With r2SCAN, we obtain for Y2Ga7 (space group P-3m1) an incompressibility of 79 GPa.